| Formula | Symmetry | Case | expt. | Functional | Remark | Result |
|---|---|---|---|---|---|---|
| Li2PdAg | Fm-3m | - | - | GGA-PBE | - | mean atomic volume 14.6 Å^3/atom |
| AgZn2InSe4 | I-42m | at 0.5 GPa | - | GGA-PBE | - | mean atomic volume 25.9 Å^3/atom |
| triclinic LiMnCu2F7 | P-1, no. 2 | - | - | PBE+U | - | a 7.018 Å; b 7.051 Å; c 7.169 Å |
| rhombohedral In2GaAl2As5 | R3m, no. 160 | biaxially strained by -3% in the (11-20) plane | - | CHGNet 0.3.0 (machine-learned potential) | - | mean atomic volume 25.4 Å^3/atom |
| tetragonal Ga2O2Se | I4/mmm, no. 139 | - | - | AM05 | without LO-TO splitting | highest-frequency Γ mode without LO–TO splitting 643 cm-1 |
| tetragonal Zr2GeSiO8 | I-4, no. 82 | uniaxial [110] strain of -1.2% | - | GGA-PBE | - | E_strained − E_unstrained 1.454 meV per atom; uniaxial stress (+ tensile, − compressive) -3.521 GPa |
| trigonal GaAlN2 | P3m1, no. 156 | biaxially strained by +0.8% in the (0001) plane | - | r²SCAN | - | lattice strain perpendicular to the (0001) planes -0.400 % |
| tetragonal SRO | I4/mcm, no. 140 | biaxially strained by +1.6% in the (001) plane | unstrained SrRuO3 (orthorhombic perovskite, Pnma): saturation moment per atom 0.28 μB | GGA-PBEsol | - | total magnetic moment per atom 0.29 μB/atom |
| Cs2Ni3P2I2 | Fmm2 | at 2 GPa | - | GGA-PBEsol | - | directional harmonic mean hole mass ⟨1/mh*⟩⁻¹ 3.334 m_0 |
| Ta2NbPS10 | Pmm2 | at 1.5 GPa | - | CHGNet 0.3.0 (machine-learned potential) | doubtful: the cells may differ in a second way, such as a distortion that only some of them made, so their differences needn't come from the stated change | mean atomic volume 22.1 Å^3/atom |
| tetragonal Al2PAs | P-4m2, no. 115 | biaxially strained by +2.4% in the (001) plane | - | GLLB-SC | - | calculated minimum direct band gap 2.338 eV |
| tetragonal lanthanum oxychloride | - | biaxially strained by +1.5% in the (001) plane | - | GGA-PBEsol | - | E_strained − E_unstrained 3.219 meV per atom; average in-plane stress (σxx + σyy)/2 (tensile > 0) 1.843 GPa |
| AgCuBr2 | P-4m2 | - | - | PBE+D3(BJ) | - | mean atomic volume 23.5 Å^3/atom |
| tetragonal Ba3ZrHf2O9 | P4/mmm, no. 123 | uniaxial [001] strain of -3% | - | DFT-LDA | doubtful | directional harmonic mean hole mass ⟨1/mh*⟩⁻¹ 1.186 m_0 |
| tetragonal LaYAl2O6 | P4/mmm, no. 123 | - | - | HSE06@PBE | - | calculated minimum direct band gap 5.316 eV |
| monoclinic B3Al2Sb5 | C2, no. 5 | - | - | r²SCAN | - | directional harmonic mean hole mass ⟨1/mh*⟩⁻¹ 0.182 m_0 |